First-principles data

r²SCAN predicts that an In atom (neighbours O at 2.09, 2.10, 2.11, 2.13 and 2.21 Å; nearest metal Zn at 2.97 Å; 5.12 Å from the defect) at an O vacancy holding one H (charge 0; as H on metal; the missing O was bonded to 1 In, 1 Ga and 2 Zn; nearest metals Zn at 1.8 Å, Ga at 1.9 Å, Zn at 2.1 Å, In at 2.6 Å and Zn at 3.3 Å) in amorphous In-Ga-Zn-O (In:Ga:Zn = 4:2:3) (remark: not checked against measurements; a learned potential made the glass; it may ionize in a larger cell; this method's Ga and In couplings were 30 to 70% too small in two measured radicals; the isotropic part lacks core polarization; this form is never the stable one in HSE06) has a ¹¹⁵In isotropic hyperfine coupling constant of 244 MHz, a weakest principal hyperfine coupling to the indium-115 nucleus of 242 MHz, a principal ¹¹⁵In hyperfine coupling constant of intermediate magnitude of 243 MHz and a largest-magnitude principal value of the ¹¹⁵In hyperfine tensor of 248 MHz.
HSE predicts that Tc_Si in β-trisilicon tetranitride (charge -2, spin 1/2, about C1 symmetry, nucleus: N with 2 Si at 1.64 Å and 1 Tc at 2.05 Å, 2.05 Å from the atom with the most spin) has an isotropic ¹⁴N hfcc of 0.02 MHz, a ¹⁴N dipolar HFCC A_dip (A∥ = A_iso + 2A_dip) of 2.37 MHz, an atomic spin population (Voronoi partitioning) of 0.050 electrons and an atomic p spin population ρ_p (PAW sphere) of 0.017 electrons.
r2SCAN+rVV10 predicts that a gain peak (mostly the C-O stretch of O bonded to C and two Mo; the lower in wavenumber of 2 such) in the infrared difference spectrum (after less before, reacting groups only, field normal to the surface, 20 cm-1 line width) of the step W(CO)6 → W(CO)5* + CO* on Mo(110) with no preadsorbed species (1.1 nm² per periodic cell) (remark: not checked against measurements; the product may have lower forms) has an IR band strength gained per cell, quoted for a single line with the same peak height of 1.2 km/mol.
DD-PBE0 on HSE06 geometries gives Cu_Si in 3C-carborundum (3C polytype, charge +1, spin 1, about C3v symmetry, nucleus: Cu with 4 C at 2.00 to 2.03 Å, part of the defect and with the most spin) (remark: transition-metal guests' couplings missed their lab check; the orbital term is left out, and may be large) a ⁶³Cu anisotropic hyperfine constant b (A∥ = a + 2b) of -53.0 MHz.
r²SCAN predicts that a Zn atom (bonded to 4 O; 2.54 Å from the defect) at interstitial H (charge -1; as a hydroxyl; nearest metals Zn at 2.5 Å, Zn at 2.5 Å, Zn at 3.3 Å, Zn at 3.4 Å and Zn at 3.6 Å) in amorphous Ga-Zn mixed oxide with a molar Ga-to-Zn ratio of 1:5 (remark: not checked against measurements; a learned potential made the glass; it may ionize in a larger cell; metals trap two of the electrons, and in HSE06 such forms are almost never as stable as charge +1; without the cell's charged background, about 0.2 eV higher per unit of positive charge; with the core hole its sign may differ) has a ΔE_B(Zn 1s, initial state) with respect to the pristine-film Zn average of -0.12 eV and an initial-state zinc 1s core-electron binding energy minus that of the same atom without the defect of -0.25 eV.
r²SCAN predicts that an O atom (bonded to 2 In and 2 Ga; 2.82 Å from the defect) at interstitial H (charge +1; as a hydroxyl; nearest metals Ga at 2.4 Å, In at 2.6 Å, Ga at 3.1 Å, Ga at 3.2 Å and In at 3.2 Å) in amorphous In-Ga oxide (In:Ga = 1:2) (remark: not checked against measurements; a learned potential made the glass; includes a lasting rearrangement of the glass; without the cell's charged background, about 0.2 eV higher per unit of positive charge; with the core hole its sign may differ) has a ΔE_B(O 1s, initial state) with respect to the pristine-film O average of -0.22 eV and an initial-state oxygen 1s core-electron binding energy minus that of the same atom without the defect of 0.13 eV.
transition-state theory on HSE06-D3(BJ)//r2SCAN+rVV10 predicts that the etch step (*O)2Si(OH)2 + H2O(g) → (*O)Si(OH)3 + *OH (H2O breaking the Si-O back bond; once the site has reacted with 1 H2O) on amorphous Si2N2O terminated with 1.7 NH2, 3.4 OH and 3.4 NH groups per nm² (surface Si with pre-reaction bonds to O of 1.60, 1.63, 1.63 and 1.63 Å, of which the 1.60 Å one breaks, lateral cell area 1.18 nm²) (remark: r2SCAN+rVV10 missed its lab check on barriers; its edge-sharing tetrahedra may be unusually reactive; one patch of a glass that a learned potential made; one site of one small amorphous model; the surface is metastable, as it has a lower form) has a log10(r/s⁻¹) for barrier crossing per vacant site from the gas at 1 Torr and 250 °C of -6.9, a log10(r/s⁻¹) for barrier crossing per vacant site from the gas at 1 Torr and 600 °C of -3.6, a log10 of the rate constant in s⁻¹ for passage from the adsorbed state through the TS at 25 °C of -13.8, a log10 of the rate constant in s⁻¹ for passage from the adsorbed state through the TS at 250 °C of -2.7 and a log10 of the rate constant in s⁻¹ for passage from the adsorbed state through the TS at 600 °C of 3.2.
HSE gives the polar Pca2₁ phase of Hf0.25Zr0.75O2 with 6.25 cat.% Ca and compensating vacancies on 3.12% of O sites (fully relaxed, one Zr23Hf7Ca2O62 special quasirandom structure (SQS), single-domain, x_1 along the long axis and x_3 along P, with P referenced to fluorite) (remark: not checked against measurements) a stiffness matrix element C44 of 82 GPa, a stiffness matrix element C55 of 68 GPa and a stiffness matrix element C66 of 101 GPa.
HSE06 on r2SCAN geometries predicts that an In atom (bonded to 6 O; 3.97 Å from the defect) at an O vacancy holding two H (charge 0; as two H on metals; the missing O was bonded to 3 In; nearest metals In at 1.9 Å, In at 2.3 Å, In at 2.4 Å, Zn at 3.2 Å and Zn at 3.3 Å) in amorphous In-Zn mixed oxide with a molar In-to-Zn ratio of 1:1 (remark: such values missed their lab check, which had only other elements; a learned potential made the glass; includes a lasting rearrangement of the glass) has a ¹¹⁵In C_Q of 116 MHz.
rev-vdW-DF2 gives the cyclo-C(CH3)(O)CHCCCH adsorption structure on Rh(100) a net charge of the adsorbed species by Bader analysis of -0.88 e, a ΔΦ (after minus before adsorption) at one adsorbate per 1.16 nm² of -0.53 eV and a highest harmonic wavenumber of the adsorbate of 3060 cm^-1.
HSE predicts that Zr_Al-Sc_Al in wurtzite aluminium nitride (P6_3mc) (ground-state configuration in each charge state) (remark: its two charges lie on unlike sites or axes; not checked against measurements) has a (+/0) CTL above the VBM of 4.34 eV, a pressure dependence of the (+1/0) level above E_V, d(E_T − E_V)/dP of 12 meV/GPa and a rate of change with pressure of E_C − E_T for the (+1/0) level of 32 meV/GPa.
r²SCAN predicts that W substituting for Sc at the coincidence interface of Al3Sc(111) with Ti(0001) (one solute atom per 0.87 nm², matched at 1:4 surface cells, rotated by 0°, Ti strained by -1.6% and -1.6%) (remark: this method missed its lab check; an idealized interface, with no sites tried inside the Ti; the conductor would break within itself first) has an effect of solute on work of separation, per solute atom, Rice-Wang (positive = cohesion-enhancing, negative = embrittling), Ti-side fracture surface carrying the solute of 4.25 eV and an areal change in interface separation energy caused by the solute, solute left on the Ti surface of 0.78 J m⁻².
r²SCAN predicts that Y on Zr's site next to interstitial H in monoclinic ZrO2 (P21/c) (in its lowest form at each charge) (remark: not checked against measurements) has a lowest principal elastic dipole moment at charge 0 (positive sign: defect expands the lattice) of 4.2 eV, a middle principal value of the elastic dipole tensor P_ij at q = 0 (positive = expands the crystal) of 8.4 eV and a maximum eigenvalue of the elastic dipole tensor P_ij for q = 0 (positive = expansive) of 13.2 eV.
HSE gives N on O's site next to Nb on Hf's site in monoclinic HfO2 (P21/c) (in its lowest form at each charge) (remark: its two charges lie on unlike sites or axes; not checked against measurements) an acceptor ionization energy (0/-) of 4.32 eV, a pressure dependence of the (0/-1) level above E_V, d(E_T − E_V)/dP of 18 meV/GPa and a rate of change with pressure of E_C − E_T for the (0/-1) level of -17 meV/GPa.
r²SCAN gives a Zn atom (bonded to 4 O; 2.56 Å from the defect) at an O vacancy with one H 2.2 Å away (charge -1; as H on metal; the missing O was bonded to 2 In and 1 Ga; the metals nearest to the vacant site are In at 1.4 Å, In at 1.9 Å, Ga at 2.9 Å, Zn at 3.0 Å and Ga at 3.1 Å) in amorphous InGaZnO4 of low density (5.53 g/cm³) (remark: not checked against measurements; a learned potential made the glass; it may ionize in a larger cell; metals trap two of the electrons, and in HSE06 such forms are almost never as stable as charge +1; without the cell's charged background, about 0.2 eV higher per unit of positive charge; with the core hole its sign may differ) a ΔE_B(Zn 1s, initial state) with respect to the pristine-film Zn average of -0.56 eV and an initial-state zinc 1s core-electron binding energy minus that of the same atom without the defect of 0.07 eV.
r²SCAN gives an SnS-type monolayer of SnTe (at +2% strain along the zigzag axis with the other axis held, in a form with the cell's two metals shifted opposite ways, on the polar form's lattice) (remark: not checked against measurements) a total energy with respect to the polar structure of 46.86 meV per 4-atom cell.
r2SCAN+rVV10 gives (0001)-oriented wurtzite AlN between short-circuited oxygen-terminated RuO2(101) electrodes (8 cation planes thick, rutile RuO2 strained to fit the film, single domain, polarized from bottom to top, with one N moved from the film's outermost layer into the electrode at the top interface, one per 50 Å², neutral cell, planes counted from the interface that the polarization points away from) (remark: not checked against measurements; an electrode reconstructed) a mean cation Bader charge q_Bader in cation plane 1 of 2.42 e, a mean cation Bader charge q_Bader in cation plane 2 of 2.40 e, a mean cation Bader charge q_Bader in cation plane 3 of 2.40 e, a mean cation Bader charge q_Bader in cation plane 4 of 2.40 e, a mean cation Bader charge q_Bader in cation plane 5 of 2.40 e and a mean cation Bader charge q_Bader in cation plane 6 of 2.40 e.
LDA gives the polar Pca2₁ phase of ZrO2 with 12.5 cat.% Gd and compensating vacancies on 3.12% of O sites ((001) film, +2% biaxial strain, one Zr28Gd4O62 SQS, lowest-barrier unconstrained switching path found, 32 f.u.) (remark: not checked against measurements; a more distorted form of the stress-free polar phase is lower) an energy barrier to polarisation reversal, ΔE_b of 21.0 meV per formula unit.
harmonic transition-state theory on rev-vdW-DF2 gives the step AlH3* + CuI* → AlH3I* + Cu* on the η2-CuAl(001) surface terminated by Al/Cu (setting b < c < a) (remark: this method missed its lab check on barriers) a log10 of the forward rate constant in s⁻¹ at 200 °C, per site at unit coverages of 4.2, a log10 of the forward rate constant in s⁻¹ at 300 °C, per site at unit coverages of 5.6, a log10 of the forward rate constant in s⁻¹ at 400 °C, per site at unit coverages of 6.5 and a log₁₀(k_−1/s⁻¹), reverse step, per site with θ = 1 for each reacting adsorbate, T = 300 °C of 9.0.
binary-encounter-Bethe (BEB) theory on Hartree-Fock orbitals with an ωB97M-V threshold gives gaseous InH(NMe2)2 (name: bis(dimethylamido)hydridoindium) (remark: this method missed its lab check) a maximum total electron-impact ionization cross section of 20.1 Å².
r2SCAN ΔSCF on r2SCAN+rVV10 geometries predicts that a C atom (in C4H10AlO; bonded to H, O and 2 C) of the adsorbed product of the step O-H* + AlMe2(OiPr) → O-AlMe(OiPr)* + CH4 on (OH + H)/Ge(100)-(2×1) (one pair per dimer, all OH on one side of the row) (areal coverage of 0.78 per square nanometer) (remark: its lab check passed, but had no case like this; the product may have lower forms) has a C 1s core ionization energy (relative to the vacuum level of the surface with no adsorbate, calibrated using one experimental peak) of 290.61 eV.
HSE gives Cu_i-Ca_Al in α-aluminum(III) oxide (R-3c) (charge -1, spin 1/2, about C3 symmetry, nucleus: Cu with 6 O at 2.10 to 2.24 Å and 1 Al at 2.14 Å, part of the defect, 2.14 Å from the atom with the most spin) (remark: this charge is never the stable one) an atomic spin population (Voronoi partitioning) of 0.224 electrons, a spin-up minus spin-down s occupation in the atom's PAW sphere of 0.075 electrons, an atomic p spin population ρ_p (PAW sphere) of 0.030 electrons and an atomic d spin population ρ_d (PAW sphere) of 0.042 electrons.
optB88-vdW on rev-vdW-DF2 geometries predicts that an ordered monolayer of the carboxylic acid C13H26O2 (R-COOH → RCOO* + H*, R = dodecyl, H* on a surface anion) on clean (100) facet of MgO (molecules packed at 3.79 per nm², 1 to a cell) (remark: this kind of calculation missed its lab check; such changes were mostly too negative) has a WF shift vs. uncoated substrate (flat-band vacuum-level step) of 0.86 eV.
r2SCAN+rVV10 on rev-vdW-DF2 geometries gives an ordered monolayer of C6H6O (R-OH → RO* + ½ H2, R = phenyl) on bare (110)-oriented tantalum surface (molecules packed at 3.72 per nm², 2 to a cell) (remark: this kind of calculation missed its lab check; such changes were mostly too negative; a ring has leant over, and binds through its carbons) a work function shift ΔΦ on coating of -2.05 eV.
HISS predicts that a non-defective Al-O bond near the Al2SiO5-on-GaN(0001) interface (1.1 Å into the amorphous Al2SiO5 from interface 2, the N face, (000-1), of GaN against Al2SiO5, total charge 0, reaction: Al-O + H2 → Al-H + H-O) (remark: one path at one site in one model; the bonds that change differ from those named; the products have a lower arrangement; not checked against measurements) has an E_a,rev of 0.60 eV and a ΔE_rxn of 0.75 eV.
r2SCAN+rVV10 gives the reaction Mg-O + NH3 → Mg-NH2 + H-O of one molecule with one Mg-O bond in vitreous MgSiO3 (at one 1.97 Å bond picked for a low transition state, with the attacked Mg bonded to 4 O, and the leaving O to 1 Si and 2 Mg at angles of 91° and 141° to the bond, with the molecule beside it, before it reacts) (remark: a learned potential made the glass; other bonds change too) a Mg(attacked)–O(leaving) distance of 1.97 Å, an interatomic distance from the attacked Mg center to the N of the reacting molecule of 2.11 Å, a separation of the migrating hydrogen from the molecule-derived nitrogen of 1.02 Å and an O···H distance (leaving atom to transferred atom) of 3.62 Å.
RPBE on r2SCAN geometries predicts that Bi diffusion by exchange with a vacancy in intermetallic IrAl (Pm-3m) (substitutional on the Ir site, paired with V_Ir) (remark: not checked against measurements; may not be converged with the cell's size) has a vacancy–solute binding energy, positive for attraction of 0.32 eV.
optB88-vdW on rev-vdW-DF2 geometries predicts that an ordered monolayer of the phosphonic acid C12H24F3O3P (R-PO(OH)2 → RPO3H* + H*, R = 12,12,12-trifluorododecyl, H* on a surface anion) on bare rutile TiO2(110) (molecules packed at 3.92 per nm², 3 to a cell) (remark: this kind of calculation missed its lab check; sensitive to the slab's thickness; such changes were mostly too negative; not every molecule is bonded to the surface; protons moved, so the layer isn't quite the equation's product) has a WF shift vs. uncoated substrate (flat-band vacuum-level step) of -0.24 eV.
HSE predicts that Ga_Mo point defect in suspended monolayer 2H-MoTe2 (remark: the spin is unsure; may be a broken-symmetry spin state; such sites, shapes and spins missed their lab check) has a total magnetic moment (spin only) in charge state -1 of 2 Bohr magnetons.
PBEsol ΔSCF on HSE06 geometries predicts that a Si atom (bonded to 3 Si at 2.33 to 2.38 Å; 2.1 Å from the defect's centre; 3.0 Å into the Si from the interface) at a Si vacancy (charge -2; 2.9 Å into the Si from the interface) in a stack of SiO2/Si(110) stack (remark: atoms' shifts narrowly missed their lab check; one small model of the interface; the frozen core made Si's shifts 12% too large in test molecules) has a Si 2p CLS vs. the average BE inside defect-free Si of -1.16 eV, an initial-state contribution to the Si 2p core-level shift relative to the mean line position inside the defect-free Si of -1.04 eV and a contribution of final-state effects to ΔE_B(Si 2p), measured from the mean E_B inside the Si without the defect of -0.12 eV.
r²SCAN gives a Ga atom (bonded to 4 O; 3.26 Å from the defect) at interstitial H (charge -1; as H on metal; nearest metals Ga at 1.5 Å, Ga at 3.0 Å, Ga at 3.0 Å, Ga at 3.2 Å and Ga at 3.3 Å) in amorphous In-Ga oxide (In:Ga = 1:5) (remark: such values missed their lab check; a learned potential made the glass; usually not the lowest form at this charge) a ⁷¹Ga quadrupole coupling constant (C_Q) of -12.4 MHz and an EFG asymmetry parameter η of 0.82.
PBEsol + harmonic transition-state theory on rescaled r2SCAN geometries and vibrations gives one additional Cl atom incorporated in an amorphous Ta4N matrix (mean across supercells, quantum tunneling not included) (remark: not checked against measurements; a most stable site has a host atom moved to another place, and a lower one may have been missed; for H in metallic glasses such barriers are mostly above the measured ones; a learned potential made the glass; may be off by several orders of magnitude) a diffusion coefficient at 25 °C as log₁₀(D/(m²/s)) of -52.6, a diffusion coefficient at 100 °C as log₁₀(D/(m²/s)) of -43.4 and a diffusion coefficient at 400 °C as log₁₀(D/(m²/s)) of -27.1.